Calculated properties

CHF3 on hydroxylated h-La2O3(0001) (10.0 OH/nm²), coverage 0.83 per nm², intact
functional: r2SCAN+rVV10
remark: one of several forms of this termination; the surface is metastable, as it has a lower form
shortest H_ads–La_surf bond distance: 3.02 Å
largest change in C–F bond distance upon adsorption: 0.012 Å
largest change in C–H bond distance upon adsorption: -0.001 Å